{"compound": "Sr3Pd2O6", "space_group": "C2/c", "method": "r²SCAN", "max. phonon frequency [cm^-1]": 617, "highest LO phonon frequency at Γ [cm^-1]": 617, "phonon band centre [cm^-1]": 300, "Debye temp. (from avg. phonon frequency) [K]": 576, "largest phonon band gap [cm^-1]": 19, "vibrational zero-point energy [meV per atom]": 55.8}